Compound  Space group  Method  Result
BaNi3Si2  C2/m  r²SCAN  formation energy -0.4 eV/atom
Cs5TlBr6  C2/m  r²SCAN+rVV10 shifted to the HSE06 gap  refractive index at long wavelengths 1.70; electronic permittivity 2.90; refractive index at 589 nm 1.74; birefringence at long wavelengths 0.001; birefringence at 589 nm 0.001; Abbe number 28
Cs2NaSbBr6  Fm-3m  r²SCAN+rVV10  field gradient Vzz (Cs) 0.00 ×10²¹ V/m²; field gradient Vzz (Na) 0.00 ×10²¹ V/m²; field gradient Vzz (Sb) 0.00 ×10²¹ V/m²; field gradient Vzz (Br) 23.4 ×10²¹ V/m²; field gradient's asymmetry (Br) 0.00; quadrupole coupling size (Br) 175 MHz
Au4ZnAl2  Pbam  r²SCAN  reflectance (450 nm) 66 %; reflectance (550 nm) 62 %; reflectance (633 nm) 62 %; reflectance (650 nm) 63 %